Crystal; Symmetry; Case; Functional; Result; measured
monoclinic Ti2ZrHfSi8; Pm; -; r2SCAN meta-GGA; "cell length a 7.215 angstrom; b-axis lattice constant 3.608 angstrom; lattice parameter c 7.323 angstrom; mass per unit volume 5.301 g cm⁻³; average distance from each atom to its closest neighbor 2.523 angstrom; interaxial angle β in the conventional cell 104.2 degrees"; -
MoCo3Si4; R3; -; r2SCAN meta-GGA; "cell length a 6.376 angstrom; lattice parameter c 8.015 angstrom; mass per unit volume 6.798 g cm⁻³; average distance from each atom to its closest neighbor 2.309 angstrom; smallest first-neighbour distance of cobalt 2.293 angstrom; longest center-to-vertex distance in the Co coordination polyhedron 2.861 angstrom"; -
monoclinic indium disilicate; P2_1/m; +1.5% [100] uniaxial strain; r2SCAN meta-GGA; "cell length a 5.023 angstrom; b-axis lattice constant 7.660 angstrom; lattice parameter c 7.202 angstrom; mass per unit volume 5.069 g cm⁻³; average distance from each atom to its closest neighbor 1.715 angstrom; smallest first-neighbour distance of indium 2.130 angstrom"; unstrained In2Si2O7 (C2/m): density 5112 kg/m³
rhombohedral Zn4Hg3Te7; R3m; -4.5% (0001) biaxial strain; r2SCAN meta-GGA; "cell length a 4.257 angstrom; lattice parameter c 79.26 angstrom; mass per unit volume 7.035 g cm⁻³; average distance from each atom to its closest neighbor 2.667 angstrom; smallest first-neighbour distance of tellurium 2.622 angstrom; longest center-to-vertex distance in the Te coordination polyhedron 2.782 angstrom"; -
cubic Ni7Co; Fm-3m; -; r2SCAN meta-GGA; "cell length a 6.969 angstrom; mass per unit volume 9.218 g cm⁻³; average distance from each atom to its closest neighbor 2.464 angstrom"; -
FeCo10Ni; Pmm2; -; GGA-PBEsol; "cell length a 2.458 angstrom; b-axis lattice constant 11.98 angstrom; lattice parameter c 4.256 angstrom; mass per unit volume 9.324 g cm⁻³; average distance from each atom to its closest neighbor 2.434 angstrom; smallest first-neighbour distance of cobalt 2.424 angstrom"; -
tetragonal MoSrS4; I4_1/amd; +3% (001) biaxial strain; HSE06 hybrid DFT; "cell length a 9.895 angstrom; lattice parameter c 7.543 angstrom; mass per unit volume 2.804 g cm⁻³; average distance from each atom to its closest neighbor 2.318 angstrom; smallest first-neighbour distance of molybdenum 2.173 angstrom; longest center-to-vertex distance in the Mo coordination polyhedron 2.173 angstrom"; -
TaTiPtSe6; Cm; at 2 GPa; r2SCAN+rVV10; "cell length a 13.21 angstrom; b-axis lattice constant 3.568 angstrom; lattice parameter c 8.524 angstrom; mass per unit volume 7.723 g cm⁻³; average distance from each atom to its closest neighbor 2.512 angstrom; smallest first-neighbour distance of titanium 2.512 angstrom"; -